Simulation summary

With DFT-r2SCAN, we obtain for InMo₂Ti₂ (space group I4/mmm) an enthalpy of formation of -0.2 eV atom⁻¹. Calculations on a (2 1 0)-oriented surface of ordered SiTe₀.₅S₁.₅ (space group P2₁/c) with r2SCAN+rVV10 yield an E_surf of 0.4 J/m2.